Benchmark for K6MgO4 (P63mc)

### Lattice constant c
| source | value | notes |
|---|---|---|
| lab | 6.58 Å | hexagonal, single crystal |
| r²SCAN | 6.581 Å | calculated |

### Lattice constant a
| source | value | notes |
|---|---|---|
| lab | 8.47 Å | hexagonal, single crystal |
| r²SCAN | 8.453 Å | calculated |